PBE+rVV10L predicts that an isolated sheet of TiWS<sub>2</sub>Se<sub>2</sub> has a DOS within ~0.2 eV of E<sub>F</sub> of 0.453 states/eV per atom. PBE predicts that NiSi<sub>2</sub> (Fm-3m, No. 225) (+2.4% biaxial strain in the (001) plane, other dimensions held) has a DOS within ~0.2 eV of E<sub>F</sub> of 0.320 states/eV per atom, a Fermi velocity averaged over the Fermi surface of 6.964 10⁵ m/s, a strain energy of 13.88 meV/atom and a mean biaxial stress (tension positive) of 6.550 GPa. PBE predicts that CoCuSnBi (P3m1, No. 156) (on the lattice of AuCuSnBi) has a DOS within ~0.2 eV of E<sub>F</sub> of 0.832 states/eV per atom, a spin polarization around the Fermi energy of -22.11 % and a largest local magnetic moment (spin contribution) of 0.617 μ_B. PBE gives LuFeCrO<sub>4</sub> (R3m, No. 160) (+3.6% uniaxial strain along [0001]) a DOS within ~0.2 eV of E<sub>F</sub> of 0.680 states/eV per atom, a spin polarization around the Fermi energy of -60.92 %, a largest local magnetic moment (spin contribution) of 3.685 μ_B and a tension-positive uniaxial stress of 5.568 GPa. PBE+D3(BJ) predicts that HfSeTe (P3m1, No. 156) (+3% uniaxial strain along [1-100]) has a DOS within ~0.2 eV of E<sub>F</sub> of 0.181 states/eV per atom, a Fermi velocity averaged over the Fermi surface of 3.765 10⁵ m/s, a strain energy of 5.682 meV/atom and a tension-positive uniaxial stress of 2.380 GPa. r²SCAN predicts that Co2FeSi (Fm-3m) (remark: doubtful) has a DOS within ~0.2 eV of E<sub>F</sub> of 0.189 states/eV per atom and a spin polarization around the Fermi energy of 50.32 %. PBEsol gives Pt<sub>6</sub>TiSi<sub>2</sub> (P-62m, No. 189) a DOS within ~0.2 eV of E<sub>F</sub> of 0.257 states/eV per atom. PBEsol gives TiMoSe<sub>2</sub>Te<sub>2</sub> (P3m1, No. 156) (remark: doubtful) a DOS within ~0.2 eV of E<sub>F</sub> of 0.310 states/eV per atom. RPBE gives hexagonal close-packed Mg a DOS within ~0.2 eV of E<sub>F</sub> of 0.438 states/eV per atom and a Fermi velocity averaged over the Fermi surface of 9.322 10⁵ m/s. PBE predicts that Ge<sub>5</sub>C (I-4m2, No. 119) (remark: doubtful) has a DOS within ~0.2 eV of E<sub>F</sub> of 0.121 states/eV per atom. PBEsol predicts that TaWC2 (R-3m) (+1.6% uniaxial strain along [1-100], other dimensions held) has a DOS within ~0.2 eV of E<sub>F</sub> of 0.379 states/eV per atom, a Fermi velocity averaged over the Fermi surface of 7.276 10⁵ m/s, a strain energy of 5.240 meV/atom and a tension-positive uniaxial stress of 9.639 GPa. r²SCAN predicts that TaMoGeSi<sub>3</sub> (Amm2, No. 38) (+1.5% biaxial strain in the (001) plane) has a DOS within ~0.2 eV of E<sub>F</sub> of 0.248 states/eV per atom. PBEsol predicts that LiNbSe<sub>3</sub> (R-3c, No. 167) (remark: doubtful) has a DOS within ~0.2 eV of E<sub>F</sub> of 0.162 states/eV per atom. LDA gives InGaTe<sub>2</sub> (R-3m, No. 166) a DOS within ~0.2 eV of E<sub>F</sub> of 0.403 states/eV per atom and a Fermi velocity averaged over the Fermi surface of 9.638 10⁵ m/s. LDA gives CrFeP<sub>2</sub> (P-3m1, No. 164) a DOS within ~0.2 eV of E<sub>F</sub> of 0.712 states/eV per atom and a Fermi velocity averaged over the Fermi surface of 2.224 10⁵ m/s. PBEsol predicts that TiNb<sub>2</sub>Mo<sub>5</sub> (Cm, No. 8) has a DOS within ~0.2 eV of E<sub>F</sub> of 0.687 states/eV per atom. PBEsol gives PdCoAl4 (R-3m) (at 10 GPa) a DOS within ~0.2 eV of E<sub>F</sub> of 0.449 states/eV per atom. TPSS gives Pb<sub>5</sub>C<sub>4</sub>Ge (P3m1, No. 156) a DOS within ~0.2 eV of E<sub>F</sub> of 0.218 states/eV per atom. PBEsol predicts that PdCuNiSn (F-43m, No. 216) (at 2.5 GPa) has a DOS within ~0.2 eV of E<sub>F</sub> of 0.483 states/eV per atom and a Fermi velocity averaged over the Fermi surface of 7.241 10⁵ m/s. LDA predicts that V<sub>2</sub>Ni (Fm-3m, No. 225) (at 6 GPa) has a DOS within ~0.2 eV of E<sub>F</sub> of 1.674 states/eV per atom and a Fermi velocity averaged over the Fermi surface of 2.656 10⁵ m/s. revTPSS predicts that PdPtSbAs (P3m1, No. 156) has a DOS within ~0.2 eV of E<sub>F</sub> of 0.531 states/eV per atom and a Fermi velocity averaged over the Fermi surface of 6.255 10⁵ m/s. LDA gives CuSnO<sub>2</sub> (P4mm, No. 99) (-3% uniaxial strain along [100]) a DOS within ~0.2 eV of E<sub>F</sub> of 0.345 states/eV per atom, a Fermi velocity averaged over the Fermi surface of 3.911 10⁵ m/s and a tension-positive uniaxial stress of -4.260 GPa. PBE predicts that TiAlCo<sub>6</sub> (P4/mmm, No. 123) has a DOS within ~0.2 eV of E<sub>F</sub> of 1.303 states/eV per atom, a spin polarization around the Fermi energy of -82.52 % and a largest local magnetic moment (spin contribution) of 1.403 μ_B. PBE predicts that SbNbCl<sub>8</sub> (C2/m, No. 12) has a DOS within ~0.2 eV of E<sub>F</sub> of 0.271 states/eV per atom. r²SCAN predicts that Ta<sub>2</sub>Nb<sub>4</sub>C<sub>3</sub> (C2/m, No. 12) (C2/m order with 44% unlike pairs) has a DOS within ~0.2 eV of E<sub>F</sub> of 0.246 states/eV per atom and a configurational energy relative to the ordered C2/m structure containing 50% unlike pairs of -0.117 meV/atom. r²SCAN predicts that Bi2RuFeO6 (C2/m) has a DOS within ~0.2 eV of E<sub>F</sub> of 0.363 states/eV per atom, a spin polarization around the Fermi energy of -84.38 % and a largest local magnetic moment (spin contribution) of 3.943 μ_B. PBE gives LaYCo<sub>4</sub>P<sub>4</sub> (C2/m, No. 12) (-2% biaxial strain in the (001) plane) a DOS within ~0.2 eV of E<sub>F</sub> of 0.458 states/eV per atom, a spin polarization around the Fermi energy of -0.87 %, a largest local magnetic moment (spin contribution) of 0.720 μ_B and a mean biaxial stress (tension positive) of -6.067 GPa. r²SCAN predicts that WSiC2 (P63mc) (at 5 GPa) has a DOS within ~0.2 eV of E<sub>F</sub> of 0.425 states/eV per atom. PBEsol gives shandite-type Ni3Sn2S2 (R-3m) (+1% biaxial strain in the (10-10) plane) a DOS within ~0.2 eV of E<sub>F</sub> of 0.524 states/eV per atom, a strain energy of 1.483 meV/atom and a mean biaxial stress (tension positive) of 1.490 GPa. r²SCAN gives Ba<sub>2</sub>ZrNbO<sub>6</sub> (P4/mmm, No. 123) a DOS within ~0.2 eV of E<sub>F</sub> of 0.242 states/eV per atom. PBE gives B20 MnSi (P2<sub>1</sub>3, No. 198) (+0.5% biaxial strain in the (001) plane) a DOS within ~0.2 eV of E<sub>F</sub> of 0.606 states/eV per atom, a spin polarization around the Fermi energy of -55.51 %, a largest local magnetic moment (spin contribution) of 1.029 μ_B, a strain energy of 0.665 meV/atom and a mean biaxial stress (tension positive) of 2.159 GPa. In experiments on unstrained MnSi (B20, P213), the ordered moment is 0.4 μB (for Mn, approximate, helical ordered state). revPBE gives Ti<sub>2</sub>SiGe<sub>3</sub> (Cm, No. 8) a DOS within ~0.2 eV of E<sub>F</sub> of 0.553 states/eV per atom.